DFT results

crystal, space group, system, method, "distance from the Ba atom to its nearest neighbour, Se (charge +1) [Å]", displacement of the Ba atom from the lattice site (charge +1) [Å], "distance from the Ba atom to its nearest neighbour, Se (charge 0) [Å]", displacement of the Ba atom from the lattice site (charge 0) [Å], "distance from the Ba atom to its nearest neighbour, Se (charge -1) [Å]", displacement of the Ba atom from the lattice site (charge -1) [Å]
2H-WSe₂, P6₃/mmc, point defect Ba(W), DD-RSH-CAM, 2.78, 0.62, 2.82, 0.36, 2.86, 0.08